DFT results

When the (11-20) AuBaGe surface (P-6m2, No. 187) (film thickness 4.4 Å) is calculated with r2SCAN+SOC, the density of states within about 0.2 eV of the Fermi energy is 1.115 states/eV per atom.
We ran DFT-PBEsol on the (110) Sn4Au2Pd surface (C2/m, No. 12) (film thickness 7.8 Å) and found that its density of states within about 0.2 eV of the Fermi energy is 0.453 states/eV per atom.
When Co7Cu (Imm2) is calculated with DFT-r2SCAN, the density of states within about 0.2 eV of the Fermi energy is 0.636 states/eV per atom, the spin polarisation of the electronic states near the Fermi level is -58.80 % and the largest on-site spin moment is 1.917 μB.
We ran DFT-r2SCAN on a (100) film of ZrIrSi (about 13 Å thick) and found that its density of states within about 0.2 eV of the Fermi energy is 0.603 states/eV per atom.
We ran DFT (LDA) on Cu2Ag7 (C2/m, No. 12) and found that its density of states within about 0.2 eV of the Fermi energy is 0.269 states/eV per atom.
When the (110) Pu surface (Fddd, No. 70) (film thickness 10.3 Å) is calculated with DFT-HSE06, the density of states within about 0.2 eV of the Fermi energy is 0.953 states/eV per atom.
When WCr (P4/nmm) is calculated with DFT-r2SCAN, the density of states within about 0.2 eV of the Fermi energy is 0.530 states/eV per atom and the avg. Fermi velocity v_F is 4.172 10⁵ m/s.
We ran rev-vdW-DF2 on In2Sb2S3Te3 (Pm, No. 6) and found that its density of states within about 0.2 eV of the Fermi energy is 0.220 states/eV per atom.
We ran optB86b-vdW on Ni2AuCu (P4mm) and found that its density of states within about 0.2 eV of the Fermi energy is 1.161 states/eV per atom, its avg. Fermi velocity v_F is 2.145 10⁵ m/s, its spin polarisation of the electronic states near the Fermi level is -58.64 % and its largest on-site spin moment is 0.437 μB.
When the (110) GaMnB surface (Cmmm, No. 65) (film thickness 11.1 Å) is calculated with HISS, the density of states within about 0.2 eV of the Fermi energy is 0.237 states/eV per atom, the spin polarisation of the electronic states near the Fermi level is -20.65 % and the largest on-site spin moment is 3.457 μB.
We ran HISS on the (100) Zn3Ni4Ge surface (I4/mmm, No. 139) (film thickness 5.7 Å) and found that its density of states within about 0.2 eV of the Fermi energy is 0.309 states/eV per atom.
When the (100) surface of BaPdGeSi2 (I4mm) (4.4 Å film) is calculated with DFT-r2SCAN (remark: doubtful), the density of states within about 0.2 eV of the Fermi energy is 0.483 states/eV per atom.
When the (110) Zr8N3O2 surface (C2/m, No. 12) (film thickness 5.5 Å) is calculated with DFT-PBEsol, the density of states within about 0.2 eV of the Fermi energy is 0.884 states/eV per atom.
We ran r2SCAN+SOC on the (100) Al2Mo2Ti surface (P4/mbm, No. 127) (film thickness 6.7 Å) and found that its density of states within about 0.2 eV of the Fermi energy is 0.756 states/eV per atom.
We ran r2SCAN+D4 on In2Mg2Ca2Ba (R-3m, No. 166) and found that its density of states within about 0.2 eV of the Fermi energy is 0.365 states/eV per atom.
We ran DFT-HSE06 on the (010) Bi3Ca2 surface (C2/m, No. 12) (film thickness 9.0 Å) and found that its density of states within about 0.2 eV of the Fermi energy is 0.411 states/eV per atom.
We ran HSE03 on AlAg4Au (Cmmm, No. 65) and found that its density of states within about 0.2 eV of the Fermi energy is 0.242 states/eV per atom.
When a (010) thin film of Mo3Ti (film thickness ~9 Å, {110}-oriented with respect to the parent cubic axes, Al in place of the outermost Ti) is calculated with HSE12s+SOC, the density of states within about 0.2 eV of the Fermi energy is 0.483 states/eV per atom.
When a (10-10) thin film of Sn2GaLa6 (roughly 7 angstroms thick, using the ordered phase's crystallographic axes, outermost lanthanum atoms replaced by cerium) is calculated with PBEsol+SOC, the density of states within about 0.2 eV of the Fermi energy is 2.872 states/eV per atom, the largest on-site spin moment is 0.979 μB and the largest single-atom μ_orb (magnitude) is 0.789 μB.
We ran r2SCAN+rVV10 on PdMoTiHf (P4mm, No. 99) and found that its density of states within about 0.2 eV of the Fermi energy is 0.643 states/eV per atom and its avg. Fermi velocity v_F is 3.931 10⁵ m/s.
When Co2C (Pnnm, No. 58) is calculated with DFT-r2SCAN, the density of states within about 0.2 eV of the Fermi energy is 0.875 states/eV per atom.
We ran DFT-HSE06 on the (100) BaTeSe surface (Imm2, No. 44) (film thickness 8.7 Å) and found that its density of states within about 0.2 eV of the Fermi energy is 0.189 states/eV per atom.
When the (001) surface of CaGa2Al (Pnma) (11.2 Å film) is calculated with DFT-HSE06, the density of states within about 0.2 eV of the Fermi energy is 0.245 states/eV per atom.
When the (110) AuPd2Hf2 surface (Cmcm, No. 63) (film thickness 9.3 Å) is calculated with DFT-HSE06, the density of states within about 0.2 eV of the Fermi energy is 0.364 states/eV per atom.